Compound & Symmetry & Theory & V/N [A^3/atom] \\
\hline
Cd$_5$Ga$_2$Se$_8$ & I$\bar{4}$m2 & r²SCAN+rVV10 & 26.9 \\